amorphous Si3N4 with 4.3 NH2 and 4.3 NH per nm², tetrakis(dimethylamido)hafnium adsorbed on a full inhibitor layer of 2,2,6,6-tetramethyl-3,5-heptanedione (enol) (bound by Hthd + NH2* → C11H19O2* + NH3; 1.7 per nm²), 1.16 nm² cell, gas at 10 Pa by transition-state theory on ωB97M-V//r2SCAN+rVV10 (remark: not checked against measurements; one patch of a glass that a learned potential made; the slab has a lower form; with estimated vibrations) -> log10(equilibrium coverage) of the molecularly adsorbed species at 250 °C, as a fraction of sites and with reactions neglected -8.5
Ru(0001) (clean surface), bis(ethylcyclopentadienyl)ruthenium adsorbed on a full inhibitor layer of 1,2-ethanedithiol (bound by ethanedithiol → C2H5S2* + ½ H2; 3.2 per nm²), in-plane cell area 1.57 nm², pressure of the gas 10 Pa by transition-state theory on rev-vdW-DF2//r2SCAN+rVV10 (remark: not checked against measurements; with estimated vibrations) -> log10(equilibrium coverage) of the molecularly adsorbed species at 250 °C, as a fraction of sites and with reactions neglected -8.8
bare TiN(100), tricarbonyl(trimethylenemethane)ruthenium adsorbed on a full inhibitor layer of methanethiol (bound by MeSH → CH3S* + ½ H2; 6.2 per nm²), 1.78 nm² cell, gas at 10 Pa by transition-state theory on r2SCAN+rVV10 (remark: not checked against measurements; with estimated vibrations) -> log10(equilibrium coverage) of the molecularly adsorbed species at 250 °C, as a fraction of sites and with reactions neglected -9.9
methylated amorphous SiO2 (a model of SiOCH), with 2.8 Si-CH3 and 1.4 OH per nm², imidazole adsorbed, 1.45 nm² cell, gas at 10 Pa by transition-state theory on r2SCAN+rVV10 (remark: not checked against measurements; one patch of a glass that a learned potential made; the slab may have a lower form) -> log10(equilibrium coverage) of the molecularly adsorbed species at 250 °C, as a fraction of sites and with reactions neglected -3.6
clean a-HfO2 surface, MoCl5 adsorbed on a full inhibitor layer of aniline (bound by aniline → C6H6N* + H*; 1.7 per nm²), in-plane cell area 1.19 nm², pressure of the gas 10 Pa by transition-state theory on HSE06-D3(BJ)//r2SCAN+rVV10 (remark: not checked against measurements; one patch of a glass that a learned potential made; with estimated vibrations) -> log10(equilibrium coverage) of the molecularly adsorbed species at 400 °C, as a fraction of sites and with reactions neglected 0.0
W(110) (clean surface), (cyclopentadienyl)tris(dimethylamido)hafnium adsorbed on a full inhibitor layer of trimethoxy(phenyl)silane (bound by SiPh(OMe)3 → SiC9H13O3* + ½ H2; 1.3 per nm²), in-plane cell area 1.48 nm², pressure of the gas 10 Pa by transition-state theory on rev-vdW-DF2//r2SCAN+rVV10 (remark: not checked against measurements; with estimated vibrations) -> log10(equilibrium coverage) of the molecularly adsorbed species at 250 °C, as a fraction of sites and with reactions neglected -6.2
a-Al2O3 slab with 7.2 surface OH per nm², Mo(C6H6)2 adsorbed on a full inhibitor layer of acetylacetone (enol) (bound by Hacac + OH* → C5H7O2* + H2O; 3.6 per nm²), in-plane cell area 1.11 nm², pressure of the gas 10 Pa by transition-state theory on optB88-vdW//r2SCAN+rVV10 (remark: not checked against measurements; a structure isn't fully relaxed; one patch of a glass that a learned potential made; the slab has a lower form; with estimated vibrations) -> log10(equilibrium coverage) of the molecularly adsorbed species at 250 °C, as a fraction of sites and with reactions neglected -5.5
Cu(111) (clean surface), trichloro(propyl)silane adsorbed, in-plane cell area 0.88 nm², pressure of the gas 10 Pa by transition-state theory on rev-vdW-DF2//r2SCAN+rVV10 (remark: this method missed its lab check on desorption) -> log10(equilibrium coverage) of the molecularly adsorbed species at 250 °C, as a fraction of sites and with reactions neglected -8.2
bare Mo(110), MoCl5 adsorbed on a full inhibitor layer of imidazole (bound by imidazole → C3H3N2* + ½ H2; 5.9 per nm²), 1.54 nm² cell, gas at 10 Pa by transition-state theory on rev-vdW-DF2//r2SCAN+rVV10 (remark: not checked against measurements; each molecule is taken to wait as the bound ion; the adsorbed precursor is ionized, so this holds only at about one per cell; with estimated vibrations) -> log10(equilibrium coverage) of the molecularly adsorbed species at 400 °C, as a fraction of sites and with reactions neglected 0.0